Simulation summary

Task: estimate the r2SCAN+rVV10 result for TiCs2Te3 (Cmcm, No. 63).
Answer: incompressibility 18 GPa

Task: estimate the r²SCAN result for PbSr2Li6O6 (R-3, No. 148).
Answer: incompressibility 85 GPa

Q: What does r²SCAN give for Ga11TlAs12 (P3m1, No. 156)?
A: The incompressibility is 70 GPa.

Q: What does r²SCAN give for KCuZrTeSe2 (Pnma)?
A: The incompressibility is 31 GPa.

Q: What does r²SCAN give for CaLaAlSiO6 (F-43m)?
A: The incompressibility is 222 GPa.

Q: What does r²SCAN give for Nb2KN3 (R-3m, No. 166)?
A: The incompressibility is 180 GPa.

Task: estimate the r2SCAN+U result for W2MoO9 (P-1).
Answer: incompressibility 82 GPa

Q: What does r²SCAN give for marcasite-type NiSe2 (Pnnm)?
A: The incompressibility is 78 GPa.

Q: What does r2SCAN+rVV10 give for RbSbO3 (R-3, No. 148)?
A: The incompressibility is 76 GPa.

Task: estimate the r2SCAN+rVV10 result for GaCuSiTe4 (I-4, No. 82).
Answer: incompressibility 39 GPa

Q: What does r2SCAN+rVV10 give for SnThLaCs3S6 (P6322, No. 182)?
A: The incompressibility is 41 GPa.

Q: What does r²SCAN give for PbRb4O4 (P-1, No. 2)?
A: The incompressibility is 32 GPa.

Task: estimate the r2SCAN+U result for Fe3Na3Te2O12 (Ia-3d, No. 230).
Answer: incompressibility 100 GPa

Task: estimate the r²SCAN result for Ir4TaGe (C222, No. 21).
Answer: incompressibility 292 GPa

Q: What does r²SCAN give for Sn2IrSi (P21/c, No. 14)?
A: The incompressibility is 99 GPa.

Q: What does r²SCAN give for Dy2Ca3Ge3O12 garnet?
A: The incompressibility is 117 GPa.

Q: What does r²SCAN give for Al4CuCo3 (Im-3m, No. 229)?
A: The incompressibility is 160 GPa.

Task: estimate the r²SCAN result for Li2Te2O5 (P21, No. 4).
Answer: incompressibility 31 GPa

Q: What does r²SCAN give for Al2ZnSiN4 (Pc, No. 7)?
A: The incompressibility is 212 GPa.

Task: estimate the r²SCAN result for CsIr3O6 (P63/m).
Answer: incompressibility 60 GPa

Q: What does r²SCAN give for MgHf3Zn2Al18 (Pmmm)?
A: The incompressibility is 99 GPa.

Q: What does r2SCAN+rVV10 give for NbAcO4 (I-4, No. 82)?
A: The incompressibility is 110 GPa.

Q: What does r²SCAN give for ScGe (Pnma)?
A: The incompressibility is 98 GPa.

Q: What does r²SCAN give for Lu2Si2O7 (Fd-3m, No. 227)?
A: The incompressibility is 255 GPa.

Q: What does r²SCAN give for Ti2Rb2O5 (C2/m, No. 12)?
A: The incompressibility is 67 GPa.

Q: What does r²SCAN give for NiMn4Sb4 (I4/m, No. 87)?
A: The incompressibility is 47 GPa.

Q: What does r²SCAN give for β-Mn-type Re2Mo3C?
A: The incompressibility is 327 GPa.

Task: estimate the r2SCAN+rVV10 result for ThSbF (I41md, No. 109).
Answer: incompressibility 102 GPa

Q: What does r2SCAN+rVV10 give for Ag5Hf2F13 (P-1)?
A: The incompressibility is 80 GPa.

Task: estimate the r2SCAN+rVV10 result for Ca3C24F2 (P6/mmm).
Answer: incompressibility 146 GPa

Q: What does r2SCAN+rVV10 give for AlIrI2Br4 (C2/c)?
A: The incompressibility is 22 GPa.

Q: What does r2SCAN+U give for Sr2VO4 (I4/mmm)?
A: The incompressibility is 136 GPa.